{"compound": "ordered PbZr0.5Ti0.5O3", "space_group": "P4mm, No. 99", "system": "-2% uniaxial strain along [110]", "method": "PET-OMAD-S+D3(BJ) (machine-learned potential)", "remark": "doubtful: it relaxed to a cell whose proportions differ from the given one's by over 8%", "atomic volume [Å3/atom]": 13.0}
{"compound": "O9 Ru1 Sr3 Ti1 Zr1", "space_group": "P3m1, No. 156", "system": "-0.8% uniaxial strain along [0001]", "method": "DFT-PBEsol", "atomic volume [Å3/atom]": 12.5}
{"compound": "Al2 Fe1", "space_group": "Pmmm, No. 47", "method": "DFT-PBE", "atomic volume [Å3/atom]": 15.4}
{"compound": "Al3P2As", "space_group": "Imm2", "system": "+2% uniaxial strain along [001]", "method": "PET-OMAD-S (machine-learned potential)", "atomic volume [Å3/atom]": 21.4}